Within r2SCAN+rVV10, a neutral Sb atom on N's site in AlN(0001)-2x2 (clean, with Al adatoms) (simulation cell of area 1.00 nm²) (remark: includes a rearrangement of the surface) is found to have a Hirshfeld charge of the Sb atom (in the second atomic layer) of -0.11 e and a Hirshfeld charge of the Sb atom (in the fourth atomic layer) of -0.07 e.